Simulation summary

1. aqueous species Mo(H$_2$PO$_4$)(H$_2$O)$_5$²⁺, octahedral, quartet, ligand bound by 1 phosphoryl O, protonated at phosphoryl O ×2; ligand, in any protonation state: phosphate: ωB97M-V/SMD//B3LYP-D4 with no outer waters Wiberg bond order from Mo to the ligand's phosphoryl O 0.49, min. Mo–O(aqua) Wiberg bond order (WBO) 0.34, maximum Mo–OH₂ Wiberg bond index 0.38